DFT results

We ran DFT-HSE06 on the Si_Zn defect in kesterite Cu2ZnSnS4 (sublattice concentration 1/4) and found that its calculated energy gap between occupied and unoccupied states is 0.000 eV. When S substituting for Te (site 2 of 5) in Pb8Sn2Se5Te5 (space group P1) (1 in 10) is calculated with DFT (LDA), the calculated energy gap between occupied and unoccupied states is 0.172 eV. When the Pb_Si defect (site 4 of 6) in Sn2Ge2Si3 (space group Cm, no. 8) (sublattice concentration 1/18) is calculated with r2SCAN+rVV10, the calculated energy gap between occupied and unoccupied states is 0.000 eV. When the Ir_Co defect (4-fold site) in Hf2Co12Si7 (space group P-6, no. 174) (sublattice concentration 1/24) is calculated with DFT-HSE06, the calculated energy gap between occupied and unoccupied states is 0.000 eV.